Computed values

HSE06 predicts that Zr2Mn2Co2SnPb (Pmn21) (2 + 2 superlattice) (remark: doubtful: the cells may be in different spin or electronic states, so their differences needn't come from the stated change) has a calculated bandgap of 0.00 eV.
PBEsol gives hexagonal LuNi4Sb2Y (P-6m2, hexagonal) (superlattice with a 1 + 1 repeat) a ΔEf of -0.62 eV atom⁻¹.